Calculated properties

crystal & system & method & remark & shortest bond length Si-O [Å] & longest bond length Si-O [Å] & bond length Si-I (to the adsorbate) [Å] \\
\hline
dehydrated a-SiO$_2$ (strained, exposed Si sites, 1.4 free OH nm⁻²) & surface Si atom (bonded to 3 O, and to I of the adsorbate; 1.6 Å below the adsorbate-free surface's top heavy atom) beside reacted HfI4 (inserted into a surface Si-O bond), adsorbed at a surface density of 0.69 × 10¹⁴ per cm² & r2SCAN+rVV10 & one small patch, and a learned potential made the glass; the surface is metastable, as it has a lower form; other products may be lower & 1.63 & 1.65 & 2.50 \\